an orthorhombic Sr₂Ge (001)/orthorhombic CaTiO₃ (010) stack was studied in r2SCAN+rVV10, where its work per unit area to separate the interface into two free surfaces equals 1.44 J/m2, its minimum interfacial distance equals 2.41 angstrom and its dipole-induced potential shift at the interface equals -1.31 eV.
Within HSE06 + SOC, In0.3125Al0.25Ga0.4375As/ZnTe on InAs0.25P0.75(110) is found to have a valence band lineup (In₀.₃₁₂₅Al₀.₂₅Ga₀.₄₃₇₅As measured from ZnTe) of -0.0736 eV, a theoretical band gap of In₀.₃₁₂₅Al₀.₂₅Ga₀.₄₃₇₅As of 0.795 eV and a theoretical band gap of ZnTe of 2.01 eV.
cubic Rb₂S (111) on top of α-AlAsO₄ (0001) was studied in r2SCAN+rVV10 with HSE06 band edges, where its valence band lineup (Rb₂S measured from AlAsO₄) equals 3.01 eV and its conduction band lineup (Rb₂S measured from AlAsO₄) equals -0.257 eV.
Within r2SCAN+rVV10, Fm-3m GdSb(100) on P-3m1 SrMg2N2(0001), fit 3 is found to have a minimum interfacial distance of 2.27 angstrom and a dipole-induced potential shift at the interface of 1.63 eV.
Within r2SCAN+rVV10, a tetragonal BaTiO₃ (100)/cubic PbS (110) stack is found to have a work per unit area to separate the interface into two free surfaces of 0.888 J/m2, a minimum interfacial distance of 2.49 angstrom and a dipole-induced potential shift at the interface of 0.303 eV.
CuAu (101) deposited on YVO₄ (110) (zircon type) was studied in r2SCAN+rVV10 with HSE06 band edges, where its Schottky barrier height for electrons equals 0.414 eV.
a tetragonal Cu₂CdGeSe₄ (001)/orthorhombic PdS₂ (001) stack was studied in r2SCAN+rVV10, where its work per unit area to separate the interface into two free surfaces equals 0.532 J/m2, its minimum interfacial distance equals 2.24 angstrom and its dipole-induced potential shift at the interface equals -0.0915 eV.
tetragonal SnF₄ (001) on top of PbFCl-type LaSF (001) was studied in r2SCAN+rVV10 with HSE06 band edges, where its valence band lineup (SnF₄ measured from LaSF) equals -5.28 eV and its conduction band lineup (SnF₄ measured from LaSF) equals -2.09 eV.
Within r2SCAN+rVV10 with HSE06 band edges, Fd-3m Ge(100) on Pm-3m SrTiO3(100) is found to have a valence band lineup (Ge measured from SrTiO₃) of 3.39 eV and a conduction band lineup (Ge measured from SrTiO₃) of 0.722 eV.
Within r2SCAN+rVV10, a tetragonal Nb₄O₅ (201)/fcc Cu (111) stack is found to have a work per unit area to separate the interface into two free surfaces of 1.94 J/m2, a minimum interfacial distance of 2.01 angstrom and a contact potential difference Φ(Nb₄O₅) − Φ(Cu) of -1.26 eV.
orthorhombic La₃TaO₇ (001) on top of cubic Si (110) was studied in r2SCAN+rVV10 with HSE06 band edges, where its valence band lineup (La₃TaO₇ measured from Si) equals -3.38 eV and its conduction band lineup (La₃TaO₇ measured from Si) equals 0.429 eV.
R-3m Tl2O(0001) on Fm-3m SrO(100) was studied in r2SCAN+rVV10, where its work per unit area to separate the interface into two free surfaces equals 0.367 J/m2, its minimum interfacial distance equals 3.53 angstrom and its dipole-induced potential shift at the interface equals 0.457 eV.
a δ-NbN (100)/hexagonal GaN (101̄0) Schottky contact was studied in r2SCAN+rVV10 with HSE06 band edges (remark: this method failed a lab check: a barrier's change between two metals on one substrate), where its Schottky barrier height for electrons equals 1.30 eV and its Schottky barrier height for holes equals 1.90 eV.
Within r²SCAN, Ti₂GeC MAX phase (P6₃/mmc, no. 194) is found to have a shear elastic modulus of 115 GPa and a Young's modulus (Y) of 281 GPa.
Fd-3m Ge(100) on I41/amd Mg2NF(100), fit 4 was studied in r2SCAN+rVV10 with HSE06 band edges, where its valence band lineup (Ge measured from Mg₂NF) equals 2.31 eV and its conduction band lineup (Ge measured from Mg₂NF) equals -0.693 eV.
rhombohedral MoS₂ (0001) on top of tetragonal InGaP₂ (112) [zincblende (110)] was studied in r2SCAN+rVV10 with HSE06 band edges, where its valence band lineup (MoS₂ measured from InGaP₂) equals -0.176 eV and its conduction band lineup (MoS₂ measured from InGaP₂) equals -0.546 eV.